Computed values

According to PBE0-D3(BJ), gaseous AgCl(vtms) (vtms: vinyltrimethylsilane) has a distance from the central Ag to the ligand Cl atom of 2.280 Å, a smallest Ag-C interatomic distance, central atom to ligand of 2.252 Å, a largest Ag-C separation between central Ag and a ligand C of 2.255 Å, an IAO atomic charge at the Ag center of 0.64 e and a q(Ag) of the central atom from Bader analysis of 0.48 e.